1. pristine TiN(100), reaction [C3H5O]* + Ru(tmm)(CO)3 → [C3H5O]Ru(tmm)(CO)2* + CO (Ru(tmm)(CO)3 = tricarbonyl(trimethylenemethane)ruthenium) at a full inhibitor layer of acetone (bound by acetone → C3H5O* + ½ H2; 3.4 per nm²), less one molecule per cell,, supercell area 1.78 nm², p_gas = 10 Pa: transition-state theory on optB88-vdW//r²SCAN+rVV10 (remark: not checked against measurements; with estimated vibrations) log10 of the net turnover frequency in s⁻¹ at 150 °C, neglecting competing reactions -7.6, log10 of the net turnover frequency in s⁻¹ at 250 °C, neglecting competing reactions -6.6, log10 of the net turnover frequency in s⁻¹ at 350 °C, neglecting competing reactions -6.0
2. methylated amorphous SiO2 (a model of SiOCH), with 2.8 Si-CH3 and 1.4 OH per nm², carrying the product of O-H* + MoCp2H2 → O-MoH2(C5H5)* + CpH, reaction MoH2(C5H5)* + H2 → MoH3(C5H5)* + H* (with that H on an atom that held the fragment), cell footprint 1.45 nm²: r²SCAN+rVV10 (remark: one patch of a glass that a learned potential made; the slab may have a lower form) q_Bader of the reacting O atom at the transition state -1.47 e, q_Bader of the reacting Mo atom at the transition state 1.43 e
3. amorphous HfO2 with 6.7 OH per nm², reaction [C8H17O3P]H* + HfCp(NMe2)3 → [C8H17O3P]Hf(C5H5)(NMe2)2* + HNMe2 (HfCp(NMe2)3 = (cyclopentadienyl)tris(dimethylamido)hafnium) at a full inhibitor layer of octylphosphonic acid (bound by OctPO3H2 + OH* → PC8H17O3* + H* + H2O; 5.0 per nm²), less one molecule per cell,, 1.19 nm² cell: r²SCAN+rVV10 (remark: not checked against measurements; from a constrained structure, not a true saddle; one patch of a glass that a learned potential made; the reference layer relaxed to a lower form) apparent barrier (transition state vs. separated reactants) 3.96 eV, activation barrier relative to the adsorbed state 4.74 eV
4. pristine Ru(0001), reaction [C6H17N2Si]* + Ru(acac)2(CO)2 → [C6H17N2Si]Ru(acac)2(CO)* + CO (Ru(acac)2(CO)2 = bis(acetylacetonato)dicarbonylruthenium) at a full inhibitor layer of bis(dimethylamino)dimethylsilane (bound by SiMe2(NMe2)2 → SiC6H17N2* + ½ H2; 1.9 per nm²), cell footprint 1.57 nm²: r²SCAN+rVV10 (remark: not checked against measurements; from a constrained structure, not a true saddle) apparent barrier (transition state vs. separated reactants) 1.32 eV, activation barrier relative to the adsorbed state 2.09 eV
5. (2×1) oxygen-covered W(110) surface (½ ML in threefold sites), reaction [C6H6N]* + HfCl4 → Cl* + [C6H6N]HfCl3 at a full inhibitor layer of aniline (bound by aniline → C6H6N* + ½ H2; 3.5 per nm²), supercell area 1.70 nm², p_gas = 10 Pa: transition-state theory on rev-vdW-DF2//r²SCAN+rVV10 (remark: not checked against measurements; from a constrained structure, not a true saddle; the top may be a constrained point on the way into the layer; with estimated vibrations) log10 of the net turnover frequency in s⁻¹ at 150 °C, neglecting competing reactions -16.1, log10 of the net turnover frequency in s⁻¹ at 250 °C, neglecting competing reactions -13.0, log10 of the net turnover frequency in s⁻¹ at 350 °C, neglecting competing reactions -10.9
6. pristine Cu(111), reaction Ru(PhEt)(Et-chd) → Ru(PhEt)* + Et-chd* (Ru(PhEt)(Et-chd) = (1-ethyl-1,4-cyclohexadiene)(ethylbenzene)ruthenium) at a full inhibitor layer of acetylacetone (enol) (bound by Hacac → C5H7O2* + ½ H2; 2.7 per nm²), less one molecule per cell,, cell footprint 1.48 nm²: optB88-vdW//r²SCAN+rVV10 (remark: not checked against measurements; from a constrained structure, not a true saddle; the inhibitors move aside, over an unknown barrier; the top may be a constrained point on the way into the layer) apparent barrier (transition state vs. separated reactants) -0.01 eV, transition-state destabilization by the inhibitor (positive if raised), inhibited minus uninhibited surface at their respective best sites 0.17 eV